Calculated properties

HISS run on Fe7GaAl4 intermetallic (#164) finished: calculated band gap = 0.0 eV
optPBE-vdW run on Hf3Co3Cu4 intermetallic (#156) finished: calculated band gap = 0.0 eV
GGA-PBEsol run on Pt2CoPdNi4Si4 (#42) finished: calculated band gap = 0.0 eV
rev-vdW-DF2 run on HgCdSTe (#160), +2% biaxial strain in the (0001) plane, other dimensions held finished: calculated band gap = 0.0 eV
HSE06+D3(BJ) run on zirconium tin titanium telluride Zr2SnTiTe8 (#12), +3% biaxial strain in the (001) plane finished: calculated band gap = 0.0 eV
rev-vdW-DF2 run on tantalum silver telluride Ta2AgTe4 (#156) finished: calculated band gap = 0.0 eV
EV93 run on SnGeSi6 (#1) finished: calculated band gap = 0.8 eV
GW (G0W0 from HSE06) run on Si2SO3 (Cc), P1 order with 54% unlike pairs finished: calculated band gap = 7.7 eV
HLE17 run on GeSi5C6 (P-4m2), on the lattice of SnSi5C6 finished: calculated band gap = 2.2 eV
HSE run on SrMgPd2Hg (I-4m2) finished: calculated band gap = 0.0 eV
revTPSS run on Ba2IrAu intermetallic (#160), +2.4% biaxial strain in the (0001) plane finished: calculated band gap = 0.0 eV
DSH run on molybdenum fluoride MoF6 (#162), at 2 GPa finished: calculated band gap = 8.9 eV
HSEsol run on rubidium lanthanum lutetium telluride Rb2LaLuTe4 (#10) finished: calculated band gap = 2.0 eV
DD-RSH-CAM run on Rb3K2LiBi2 intermetallic (#166) finished: calculated band gap = 0.8 eV
r²SCAN run on HfTa2SiC4 (#156) finished: calculated band gap = 0.0 eV
LAK run on PbMg2As2O8 (R-3), on the lattice of BaMg2As2O8 finished: calculated band gap = 3.9 eV
LAK run on ruthenium palladium aluminum germanide Ru3Pd3Al5Ge (#35) finished: calculated band gap = 0.0 eV
HSE run on Au4Si2TeSe5 (#8) finished: calculated band gap = 0.7 eV
evGW0@r²SCAN run on CsKO2 (C2/c) finished: calculated band gap = 4.2 eV
HSE run on barium lead oxide Ba4PbO5 (#79) finished: calculated band gap = 3.4 eV
CAM-B3LYP run on lithium sulfide LiS (#194) finished: calculated band gap = 5.2 eV
r²SCAN run on barium strontium iodide Ba2SrI6 (#189) finished: calculated band gap = 3.3 eV
HSE run on FePd2Ga intermetallic (#123) finished: calculated band gap = 0.0 eV
TASK run on In2Al4P5Sb (#156) finished: calculated band gap = 1.1 eV